Task: estimate the RPBE//r2SCAN+rVV10 result for the etch step *OH + *OH → *O + H2O(g) (H2O forming from OH and a neighbouring OH; once the site has reacted with 2 HBr) on bare α-Al2O3(0001) slab (computational cell spanning 1.37 nm² in the surface plane) (remark: not checked against measurements; the initial surface may have a lower form).
Answer: ΔE_r (final state: separated products) 1.60 eV

Task: estimate the RPBE//r2SCAN+rVV10 result for the reaction SiH2Cl2(g) + Cl* → H* + SiHCl3(g) (exchange with a surface group; the two bonds swap partners) at a surface Ge atom on Cl/Ge(110) (cell cross-section 1.36 nm² parallel to the surface) (remark: not checked against measurements; includes the strain of a crowded layer).
Answer: activation barrier relative to the adsorbed state 2.58 eV, E_TS − E(separated reactants) 2.72 eV, backward barrier from the adsorbed products 3.52 eV and overall reaction barrier, maximum energy rise from any state to a subsequent state, including product desorption 2.72 eV

Task: estimate the DFT-PBEsol result for polar o-Hf0.5Zr0.5O2 co-doped on the cation sublattice with Y (6.25%) and Ta (6.25%) ((001) film, +2% biaxial strain, Hf14Zr14Y2Ta2O64 SQS cell, single domain, axis 1 = long axis, axis 3 ∥ P (fluorite reference)) (remark: not checked against measurements).
Answer: effective piezoelectric coefficient d33,f of a clamped film along the film normal -6.52 pm/V

Task: estimate the r2SCAN + defect scattering theory result for Cl on Al's site in Ru2Al3 (I4/mmm) (the 4e Al site) (remark: not checked against measurements).
Answer: average residual resistivity per at.% over crystal directions, dilute limit 29.0 μΩ cm per at.%, a-axis residual resistivity per atomic percent in the dilute limit 15.0 μΩ cm per at.% and out-of-plane (c-axis) residual resistivity per at.%, dilute limit 57.2 μΩ cm per at.%

Q: What does r2SCAN-D4/SMD//B3LYP-D4 with no outer waters give for the aqueous conversion of [Ga(C4H5O6)(H2O)5]²⁺ (octahedral, singlet, ligand bound by 1 carboxyl O, protonated at alcohol O ×2 and carboxyl O) to [Ga(C4H5O6)(H2O)4]²⁺ (octahedral, singlet, ligand bound by 1 alcohol OH and 1 carboxyl O, protonated at alcohol O, carboxyl O and coordinated alcohol O) (balanced by liquid water; ligand, in any protonation state: L-tartrate) (remark: not checked against measurements)?
A: The standard Gibbs free energy change at 25 °C is 10.3 kJ mol⁻¹.

Q: What does rev-vdW-DF2 give for CH2NH(ads) → CH2(ads) + NH(ads) on ScSi(010) (Sc/Si termination, cell axes c < a < b) (remark: this method missed its lab check; the program warned about an electronic state)?
A: The activation barrier relative to the adsorbed reactant is 1.45 eV and the transition-state energy referenced to the vapour-phase reactant is -0.30 eV.

Task: estimate the LAK on r2SCAN geometries result for an H atom (neighbours Zn at 1.63 Å (which has 3 O), Zn at 2.13 Å (3 O), In at 2.16 Å (5 O); nearest O at 2.63 and 2.78 Å) at an O vacancy holding one H (charge 0; as H on metal; the missing O was bonded to 1 In, 1 Ga and 2 Zn; nearest metals Zn at 1.7 Å, In at 2.1 Å, Ga at 2.3 Å, Zn at 2.4 Å and In at 3.4 Å) in a-InGaZnO4 (cooling rate 270 K/ps) (remark: not checked against measurements; a learned potential made the glass; it may ionize in a larger cell; this form is never the stable one in HSE06).
Answer: ¹H isotropic hyperfine coupling constant 125 MHz, A_min(¹H) (hyperfine principal value of smallest magnitude) 118 MHz, ¹H A-tensor principal value (middle by absolute value) 120 MHz and ¹H hyperfine interaction along the principal axis of strongest coupling 137 MHz

Task: estimate the transition-state theory on optB88-vdW//r2SCAN+rVV10 result for the reaction [C4H10O3P]* + Mo(cht)(CO)3 → [C4H10O3P]Mo(cht)(CO)2* + CO (Mo(cht)(CO)3 = tricarbonyl(cycloheptatriene)molybdenum) at a full inhibitor layer of butylphosphonic acid (bound by BuPO3H2 → PC4H10O3* + ½ H2; 5.6 per nm²), less one molecule per cell, on clean (100) surface of TiN (A = 1.78 nm², P = 10 Pa) (remark: not checked against measurements; a higher saddle may lie on the way; a spectator ligand has slipped on or left its metal; with estimated vibrations).
Answer: log10 k_r (reverse reaction, k_r in s⁻¹) at 250 °C 9.3 and log10 of the reaction probability per impingement at T = 250 °C -34.1

Task: estimate the DFT (r2SCAN) result for one O atom captured by the Ti monovacancy in Ti2AlC (#194) (O with 3 Ti neighbors, one Al vacates its site to form the antisite Al_Ti, incl. vacancy formation, μ_O from the H2O/H2 couple, μ_Ti from pure Ti) (remark: not checked against measurements).
Answer: dissolution energy neglecting zero-point vibrations 2.31 eV and solution energy E_sol including zero-point energy 2.08 eV

Q: What does RPBE//rev-vdW-DF2 give for the reaction CH2CHCCH* → CHCHCCH* + H* on Cu(111)?
A: The activation barrier relative to the adsorbed reactant is 1.58 eV and the transition-state energy referenced to the vapour-phase reactant is 1.16 eV.

Q: What does PBE0-D3(BJ)/SMD//B3LYP-D4 give for H2SO4-assisted hydrolysis of the Si–O bond in the SiO2 cluster model Si(OH)2F-OSi(OH)3 in aqueous solution (1 M pre-complexed etchant, +3 explicit H2O, associative route) (remark: this method missed its lab check)?
A: The Gibbs free energy of the third intermediate (adduct) relative to the separated reactants at 25 °C is 53.4 kJ mol⁻¹, the free energy of the Si–O bond-breaking transition state TS4 relative to the isolated reactants at 25 °C is 56.7 kJ mol⁻¹ and the relative free energy of the product complex (PC) at 25 °C, with the sum of the isolated reactants set to zero is 22.8 kJ mol⁻¹.

Task: estimate the r2SCAN+rVV10 result for the reaction O-H* + SiMe3(NMe2) → O-SiMe3* + HNMe2 (first ligand exchange) on α-cristobalite SiO2(101) with 2.4 OSiMe3 and 2.4 OH per nm² (cell cross-section 1.63 nm² parallel to the surface).
Answer: TS distance between the H and N atoms that become bonded 1.04 Å, TS distance between the Si and O atoms that become bonded 2.45 Å, TS bond length of the O–H bond that is cleaved 1.81 Å, TS bond length of the Si–N bond that is cleaved 1.89 Å and lower bound on the magnitude of the imaginary frequency at the transition state 96 cm^-1